PBEsol on HSE06 geometries predicts that Ti on the Si site paired with O in an interstitial position in 4H-silicon carbide (4H polytype, charge -1, spin 1/2, on the quasi-cubic site of Si, about Cs symmetry) (remark: this charge is never the stable one; sensitive to the k-mesh) has a spin population summed over all C atoms of 0.24 electrons, a spin population summed over all O atoms of 0.01 electrons, a spin population summed over all Si atoms of 0.45 electrons and a spin population summed over all Ti atoms of 0.31 electrons.